First-principles data

crystal; space group; functional; E − E(P21 ordering) [meV per atom]
SiGeO4; P1, triclinic; SevenNet-l3i5+D3(BJ) (machine-learned potential); -16.93